Computed values

When K2Ag2SnSe4 (P2/c, #13) is calculated with r2SCAN+rVV10 shifted to the HSE06 gap, the refractive index at 589 nm (along b) is 2.59, the refractive index at 589 nm (along c) is 2.77 and the refractive index at 589 nm (perpendicular to the bc plane) is 2.92.
We ran r2SCAN+rVV10 shifted to the HSE06 gap on C15H12O2 (P21) and found that its refractive index at 589 nm (at 46° from c) is 1.79, its refractive index at 589 nm (along b) is 1.80 and its refractive index at 589 nm (at 42° from a) is 1.88.